Simulation summary

| compound | case | method | remark | E_vac − E_CBM [eV] |
|---|---|---|---|---|
| SnPtSe4 | sheet | HSE06 | - | 4.5 |
| Bi₂S₃ (bismuth sulfide) | sheet | GGA-PBEsol | - | 5.4 |
| PtTe₂ (platinum telluride) | sheet | GGA-PBEsol | - | 4.0 |
| SnSe | sheet | r²SCAN | doubtful: it relaxed to a cell whose proportions differ from the given one's by over 8% | 3.2 |
| ZrSSe | sheet, under an in-plane biaxial strain of -1.5% | HSE06@PBE | - | 4.7 |
| AuCl (gold chloride) | sheet | LDA | - | 3.6 |
| GeSb₂Se₄ | sheet | SCAN | doubtful | 4.7 |
| MoW₂S₆ (molybdenum tungsten sulfide) | sheet | GGA-PBEsol | - | 4.0 |
| PtSe2 | sheet, +4.8% biaxial strain in its plane | HSE06 | - | 4.6 |
| AgP₂BiSe₆ | sheet, under an in-plane biaxial strain of -1.5% | PW91 | doubtful | 4.2 |
| Sb₂Se₃ | sheet | GGA-PBE | - | 5.0 |
| GaN (gallium nitride) | sheet | r²SCAN | - | 2.8 |